Computed values

- Nb12O29 (space group C2/m): r2SCAN+rVV10//rev-vdW-DF2 (remark: has imaginary modes; open d shells are described poorly without a U; only collinear orders in a small cell were searched) net magnetic moment per formula unit 1.54 μB, largest atomic moment 0.21 μB